Within r²SCAN, SrCa3Ag4 (Pmm2) is found to have a g(E$_{F}$) of 0.61 per eV per atom.

Within r²SCAN, monoclinic W-Rh-Pt compound WRh$_{2}$Pt$_{2}$ (C2/m) is found to have a g(E$_{F}$) of 1.07 per eV per atom.

rhombohedral Na$_{3}$Sc$_{3}$CrSe$_{8}$ (sodium scandium chromium selenide) (R-3m) was studied in r²SCAN, where its g(E$_{F}$) equals 0.24 per eV per atom.

Within r²SCAN, trigonal Na-Ca-Ni compound NaCaNi (P-3m1) is found to have a g(E$_{F}$) of 0.51 per eV per atom.

tetragonal Ti$_{5}$NbSb$_{2}$ (titanium niobium antimonide) (P-4m2) was studied in r²SCAN, where its g(E$_{F}$) equals 0.63 per eV per atom.

trigonal La$_{3}$Sb$_{2}$Se (P-3m1) was studied in r2SCAN+rVV10, where its g(E$_{F}$) equals 0.34 per eV per atom.

CaY2Al (P4/mmm) was studied in r²SCAN, where its g(E$_{F}$) equals 0.72 per eV per atom.

orthorhombic ZrMnP (zirconium manganese phosphide) (Pnma) was studied in r²SCAN, where its g(E$_{F}$) equals 0.27 per eV per atom.

monoclinic GdBi$_{4}$O$_{8}$ (gadolinium bismuth oxide) (Cm) was studied in r²SCAN, where its g(E$_{F}$) equals 0.053 per eV per atom.

Within r²SCAN, tetragonal Co-Zn compound CoZn$_{4}$ (I4/mmm) is found to have a g(E$_{F}$) of 0.23 per eV per atom.

monoclinic KReBr$_{6}$ (potassium rhenium bromide) (C2/c) was studied in r2SCAN+rVV10, where its g(E$_{F}$) equals 0.35 per eV per atom.

tetragonal Sr-Sc-Cu compound SrSc$_{4}$Cu$_{5}$ (P4/mmm) was studied in r²SCAN, where its g(E$_{F}$) equals 0.68 per eV per atom.